Simulation summary

Q: What does PBEsol give for tetragonal MnFe3Pt2Al6 (space group I4mm, #107)?
A: The volume is 12.5 Å³ per atom.

Q: What does LDA give for a neutral W vacancy (VW) (next to 9 Al and 3 Cu) in trigonal W2AgCuAl8 (space group P312, #149) (36-atom supercell)?
A: The density of states within about 0.4 eV of the Fermi level is 0.482 states/eV per atom.